Calculated properties

CrRbI3 (C2/m), alternating spin-up and spin-down (001) planes by TPSSh → maximum atom-resolved spin moment 3.698 Bohr magnetons
Ti2HfMoC4 (C2/m), +1.5% biaxial strain in the (001) plane, other dimensions held by hybrid DFT (HSE06) → calculated VBM–CBM gap 0.00 eV
In2CuCo2 (I4/mmm), uniaxial strain ε = +2.4% along [100] by vdW-DF2 → magnetic moment 0.55 μB per atom
TbLiS2 (R-3m) by DFT-PBEsol → maximum atom-resolved spin moment 5.775 Bohr magnetons
ordered WS0.5Se1.5 (P3m1) by GFN1-xTB (tight binding) → C33 77.17 GPa, C44 16.85 GPa, Poisson's ratio (Hill) 0.214
PdRh (I41/amd), uniaxial strain ε = +1% along [001] by TM → N(E) within ~0.2 eV of EF 1.710 states/eV per atom, average vF 2.999 10⁵ m/s, energy difference ΔE with respect to the unstrained lattice 0.697 meV/atom, axial stress under uniaxial loading (tensile positive) 2.040 GPa
TaHfS2Se2, 2D form, biaxial in-plane strain ε = +4.8% by DFT (r2SCAN) → avg. NN distance rNN 2.562 Å, thickness between the outermost atoms 3.139 Å, smallest first-neighbour distance of hafnium 2.573 Å, distance from hafnium to the furthest atom in its first coordination sphere 2.704 Å
FeCu5 (Cmmm) by PET-OMat-S (machine-learned potential) → shear modulus (VRH average) 46.62 GPa, E_VRH 125.9 GPa, Poisson's ratio (Hill) 0.351, isotropic aggregate VP 4.826 km s⁻¹, transverse acoustic velocity vT in polycrystalline form 2.314 km s⁻¹, Debye temperature from elastic wave velocities 339.6 K
AgPdTi2 (Fm-3m) by PET-OMat-S (machine-learned potential) (remark: doubtful: the cell is unstable against strain in DFT) → C11 112.6 GPa, C12 123.1 GPa, C44 41.04 GPa
S (C2/c), strained +1.5% in shear between [010] and [001] by TM → effective mass of electrons 0.54 m₀
InAl3AsPSb2 (I212121), on the lattice of InGa3AsPSb2 by hybrid DFT (HSE06) → calculated direct band gap 1.716 eV
MnZnCr3AlSe8 (R3m) by DFT-PBEsol → maximum atom-resolved spin moment 4.076 Bohr magnetons
Al2GaP3 (Cc) by DFT-PBEsol (remark: doubtful) → effective mass of electrons 0.33 m₀
SnBi3Ag12 (P4/mmm) by hybrid DFT (HSE06) → calculated VBM–CBM gap 0.00 eV
MoTaTi2C3 (P1) by r²SCAN+D3(BJ)-ATM (remark: doubtful: it includes the strain energy of another functional's geometry) → relative energy vs. the P-1 ordering with 80% heteroatomic pairs -5.902 meV/atom
ordered HfSe1.25S0.75 (Pm) by optB86b-vdW (remark: doubtful: it includes the strain energy of another functional's geometry) → formation enthalpy -1.49 eV/atom